Simulation summary

With r2SCAN molecular dynamics, we obtain for the recoil ejection of OSiF2(OH) from the surface of non-crystalline SiO2 with free OH, rearranged, then with added HF at an areal density of 5.5 nm⁻² (recoil group: whole OSiF2(OH), direction: outward normal, surface attachment: 1 O-Si bond, depth of group's O below highest atom: 2.54 Å, cell: 1.45 nm², temperature: 0 K) (remark: not checked against measurements; may be off, as the trajectory didn't conserve energy well; a learned potential made the glass; the threshold for a recoil of one of its atoms alone could be quite different) a threshold recoil energy of 14.0 eV and a ratio of the threshold recoil energy to the frozen-atom removal energy of 1.85. With r2SCAN molecular dynamics, we obtain for the recoil ejection of MoH from the surface of initially clean Mo(110) surface with H at a coverage of 1.2 × 10¹⁴ cm⁻² (kick along the outward normal to the group MoH as a whole with ligands that it shared with its neighbours, which has 10 Mo-Mo and 2 H-Mo bonds to the surface and whose Mo lies 1.11 Å below the highest atom, 0.84 nm² cell at 0 K) (remark: this method missed its lab check on differences between elements' cohesive energies) a threshold recoil energy (at which the Mo leaves as Mo) of 7.65 eV.